Calculated properties

Calculations on a molybdenum-for-zirconium substitution in baddeleyite (ZrO2) (q = 0, S = 1, approximate C1 symmetry) with DD-PBE0 on HSE06 geometries yield a summed spin population Σρ(Mo) of 1.62 electrons, a summed spin population Σρ(O) of 0.33 electrons and a summed spin population Σρ(Zr) of 0.05 electrons.